Calculated properties

r2SCAN meta-GGA gives Mg4ZnSSe4 [P1] an optical transition energy (median) of 6.743 eV.
HSE06 hybrid DFT predicts that the (010) surface of LaAcS<sub>4</sub> [#8] (7.7 Å film) has a ⟨d<sub>NN</sub>⟩ of 2.589 angstrom, a height difference between the highest and lowest nuclei in the film of 5.265 angstrom and a shortest interatomic distance d<sub>min</sub> of 2.104 angstrom.